ωB97M-V/SMD//B3LYP-D4 run on aqueous cleavage of the Si-O bond of Si(CH3)3-OSi(OH)3 (a cluster model of a silylated oxide or low-k film) by HF with acetic acid, with 3 extra water molecules treated explicitly, 1 mol L⁻¹ preassembled etchant, via an associative pathway (remark: this method missed its lab check) finished: gas-phase electronic part of the Gibbs energy barrier at 25 °C = 88.5 kJ/mol, continuum solvation part of the Gibbs energy barrier at 25 °C = -59.3 kJ/mol, zero-point part of the Gibbs energy barrier at 25 °C = 1.9 kJ/mol, thermal enthalpy part of the Gibbs energy barrier at 25 °C = -2.4 kJ/mol, entropic (-TΔS) part of the Gibbs energy barrier at 25 °C = 63.2 kJ/mol